RPBE gives N diffusion along the Σ7 (0001) twist grain boundary in hcp Ru (remark: the same calculation in r2SCAN missed its lab check) a N_i migration barrier, [3-1-20] direction of 1.49 eV and a N_i migration barrier, [-15-40] direction of 1.49 eV.